* ZnSn₄ [Ccce]: r2SCAN ΔH_f 0.18 eV per atom
* Zr₂VSe₆ [R3̄]: LDA ΔH_f -1.14 eV per atom
* Pd₂PtB₂ [C2]: MS-B86bl ΔH_f -0.21 eV per atom
* Nb₂WVS₈ [Pmm2]: SevenNet-l3i5 (machine-learned potential) (remark: doubtful: it includes the strain energy of another functional's geometry) ΔH_f -0.91 eV per atom
* BaSrRu₂O₆ [P6₃/mmc]: r2SCAN ΔH_f -2.04 eV per atom
* BiSb₂Te₄ [R3̄m], 2D form, layer number N = 1: LDA ΔH_f -0.03 eV per atom
* Sr₂ZnP₂ [Ibam]: PBEsol ΔH_f -0.95 eV per atom
* In2Ga4Te5Se [Cm]: rVV10 ΔH_f -0.34 eV per atom
* NbV₃Cu₈ [C2/m]: BEEF-vdW ΔH_f 0.15 eV per atom
* Ca₂HfZr₃Ir₄ [C222]: LDA ΔH_f -0.68 eV per atom
* Li₂SiO₃ [Cmc2₁]: SevenNet-l3i5 (machine-learned potential) ΔH_f -2.54 eV per atom [expt.: formation enthalpy = -1648.1 kJ/mol (298 K)]
* BaSrLi₂Bi₂Te₆ [Pm]: LAK (remark: doubtful: it includes the strain energy of another functional's geometry) ΔH_f -0.92 eV per atom
* SrPtCuAs₂ [P4/nmm]: PET-MAD-S 1.6 (machine-learned potential) ΔH_f -0.75 eV per atom
* Sb₂STe₂ [R3̄m]: rVV10 ΔH_f -0.22 eV per atom
* Mg2PdGa3 [P63/mmc]: PET-OMat-S (machine-learned potential) ΔH_f -0.35 eV per atom
* V₂W₃Sn [Cmmm]: TM (remark: doubtful: it includes the strain energy of another functional's geometry) ΔH_f 0.14 eV per atom